Calculated properties

* In6P3As2Sb (P-4m2): GFN1-xTB (tight binding) volume 28.2 Å³ per atom
* TiNbAl₂ (P3m1, No. 156): PET-MAD-S 1.6 (machine-learned potential) formation energy -0.09 eV per atom
* AgCuNiIn (F-43m, No. 216): WC density of states within about 0.2 eV of the Fermi level 0.454 states/eV per atom, mean Fermi velocity 7.951 10⁵ m/s
* GeSSe, two-dimensional structure, on the lattice of SnSSe: DFT-PBEsol mean electron effective mass 0.32 electron masses